Simulation summary

WRh2 [I4_1/amd, tetragonal]
functional: PBEsol
compression modulus: 315 GPa

Mo2O2ICl7 [P1]
functional: HSE06
calculated electronic band gap: 1.25 eV

Mn6CoGe [C2/m, monoclinic]
functional: PBEsol+DMFT
largest screened d-shell local moment in the paramagnetic phase: 3.010 μB
highest instantaneous on-site magnetic moment of the d electrons: 3.321 μB

Ga4TeSeS2, Sb substituting for Se in a sheet, 1 in 4
functional: AM05
remark: doubtful
E_vac − E_CBM: 5.00 eV

MgCdZn4S6 [R3, rhombohedral]
functional: PBEsol
calculated widest band gap in the vicinity of the Fermi level: 2.011 eV
calculated HOMO-LUMO energy gap ΔEHL: 2.011 eV

MgPt2In [P4/mmm, tetragonal], Zn on the In site (Zn_In), 1 of 8 replaced
functional: PBEsol
substitutional energy: -0.22 eV

AuCuSi [F-43m], (110) surface, 4.0 Å film
functional: vdW-DF3-opt1
remark: doubtful
near-Fermi-level density of states (DOS, window half-width ≈ 0.2 eV): 0.420 states/eV per atom

AuAg3 [Cmcm], (001) surface, 9.4 Å film
functional: r2SCAN
calculated electronic band gap: 0.00 eV

Sr3Mg2In9 [C2/m]
functional: v2-sregTM
near-Fermi-level density of states (DOS, window half-width ≈ 0.4 eV): 0.401 states/eV per atom

WSSe [P-6m2, hexagonal]
functional: rev-vdW-DF2
me*: 0.44 m_e

Pt3In [I4/mmm, tetragonal], (100) slab, 4.1 Å thin film
functional: PBEsol
near-Fermi-level density of states (DOS, window half-width ≈ 0.2 eV): 0.987 states/eV per atom

SrCu2Al3 [Cmcm, orthorhombic]
functional: TM
near-Fermi-level density of states (DOS, window half-width ≈ 0.4 eV): 0.244 states/eV per atom

BaAs2P [C2/m, monoclinic]
functional: HSEsol
calculated electronic band gap: 0.91 eV

rutile-type iridium oxide
functional: LDA
near-Fermi-level density of states (DOS, window half-width ≈ 0.4 eV): 0.470 states/eV per atom

Mn2AsSb [P-6m2, hexagonal], (11-20) slab, 7.5 Å thin film
functional: MACE-MPA-0 (machine-learned potential)
E_surf: 0.90 J/m2

Hf2Ir6B [Fm-3m, cubic]
functional: MACE-MPA-0 (machine-learned potential)
Poisson's ratio νH in the Hill approximation: 0.292
polycrystalline longitudinal sound velocity: 5.057 km s⁻¹
transverse elastic wave velocity in the polycrystal: 2.742 km s⁻¹
θD^el: 372.2 K